{"formula": "LaCuAl", "sg": "C2/m, monoclinic", "xc": "r2SCAN", "principal component of the electric field gradient at the lanthanum site [×10²¹ V/m²]": 14.0, "quadrupole asymmetry parameter for lanthanum": 0.04, "La NQCC (absolute value) [MHz]": 69.9, "highest La NQR frequency [MHz]": 15.0, "principal component of the electric field gradient at the copper site [×10²¹ V/m²]": 8.18, "quadrupole asymmetry parameter for copper": 0.18}
{"formula": "Cs2Np2SnSe6", "sg": "C2/m, monoclinic", "xc": "r2SCAN+rVV10", "effective electron mass in the b direction [m₀]": 40, "electron effective mass along a direction 3° from [100] [m₀]": 49}